DFT results

compound	system	method	remark	core-level Rh 3d5/2 binding energy (from the Fermi level, calibrated to one measured line) [eV]	core-level Rh 3d5/2 binding-energy shift (relative to the substrate's own line) [eV]
bare (111)-oriented rhodium surface	surface Rh atom (bonded to 9 Rh, and to C and Ni of the adsorbate; 0.2 Å above the adsorbate-free surface's top heavy atom; one of 2 alike) beside the adsorbed product of the step Ni(CO)4 → Ni(CO)3* + CO*, at a coverage of 1.01/nm²	RPBE ΔSCF on r²SCAN+rVV10 geometries	its lab check passed, but had no case like this; the product may have lower forms	307.43	0.21